crystal	symmetry	case	lab value	theory	remark	result
Ba2CuO3	Immm	Be substituting for Cu, 1 in 5	-	r2SCAN meta-GGA	doubtful: a missing or small moment may come from starting with too little spin, or none	DOS within ~0.4 eV of E_F 0.059 states/eV per atom
Ni3Nb(0001) slab	R-3m, No. 166	6.4 Å film	-	r2SCAN meta-GGA	-	work function 4.9 eV
TaS2	Cmcm, No. 63	-	TaS2 (phase not stated): density 6.86 g/cm³	r²SCAN+D3(BJ)	-	lattice constant a 3.319 Å; length of lattice vector b 5.756 Å; lattice constant c 12.09 Å; calculated density 7.047 g/cm³; average distance from each atom to its closest neighbor 2.465 Å; mean bond length at the Ta site for 6-fold coordination 2.467 Å
Bi4Si3O12	I-43d, No. 220	point defect Mg_Si, 1 in 6	-	r2SCAN meta-GGA	-	M_tot per cell 2 μB; maximum spin magnetic moment on a single atom 0.129 μB
La5In3O	Fmmm	Ge substituting for In (9-fold site), 1 in 12	-	GGA-PBEsol	-	substitution energy -0.7 eV
CoNiMn2	P4/mmm	-	-	r2SCAN meta-GGA	-	589 nm reflectivity 47.88 %; n at 589 nm 3.426; imaginary part of the refractive index at 589 nm 2.589; n at 193 nm 0.883; imaginary part of the refractive index at 193 nm 1.878
cotunnite HfO2	Pnma	Mg substituting for Hf, 1 in 8	-	r2SCAN meta-GGA	-	substitution energy 7.6 eV
SnS2	I41/amd, No. 141	point defect As_Sn, 1 in 8	undoped SnS2 (berndtite, P-3m1): band gap 2.1 eV	HSE06 hybrid DFT	doubtful	calculated largest spacing between adjacent energy levels near the Fermi level 0.517 eV